| Formula | Symmetry | Method | Result |
|---|---|---|---|
| Na3AlP2 | I-42d | DFT (r2SCAN) | net magnetic moment 0.00 μB/atom |
| Mn2HfSn | No. 225 | DFT (r2SCAN) | net magnetic moment 1.47 μB/atom |
| CuNiO2 | No. 5 | DFT (r2SCAN) | net magnetic moment 0.00 μB/atom |
| zinc disulfate | No. 5 | DFT (r2SCAN) | density 2.70 g/cm³; energy above competing phases 56 meV/atom; cohesive energy 4.11 eV/atom |
| Bi2RhS4Cl | No. 12 | r2SCAN+rVV10 | formation energy -0.62 eV/atom |
| TaIr7 | No. 123 | DFT (r2SCAN) | volume 14.5 Å³/atom |
| Ba2CuZrO5 | P4/mmm | DFT-PBEsol | width W of the frontier d bands 1.10 eV; strongest hopping in the frontier d bands 0.124 eV; spread of the frontier d orbitals' levels 0.00 eV |
| RbBi | No. 14 | hybrid DFT (HSE06) | theoretical least direct gap 0.87 eV; theoretical band gap with spin-orbit coupling 0.53 eV |